First-principles data

We ran HISS+SOC on ordered Mo0.5W1.5Nb in P4/mmm and found that its N(E) within ~0.4 eV of EF is 0.401 states/eV per atom.